Simulation summary

Task: estimate the PBEsol on HSE06 geometries result for Ga on Ge's site next to a vacancy of Ge in diamond-cubic Ge in Fd-3m (at the measured lattice, charge -2, spin 1/2, about Cs symmetry, nucleus: Ge with 3 Ge at 2.49 to 2.52 Å, with the most spin, mean of 2 alike) (remark: probably depends on the cell's size; sensitive to the k-mesh; the isotropic part lacks core polarization).
Answer: ⁷³Ge isotropic HF parameter a -108 MHz and uniaxial part (A∥ − A_iso)/2 of the Ge-73 hyperfine tensor -4.42 MHz